Computed values

| crystal | space group | functional | E_f [eV/atom] |
|---|---|---|---|
| Ca6Si2NF | Fm-3m | r²SCAN+SOC | -1.24 |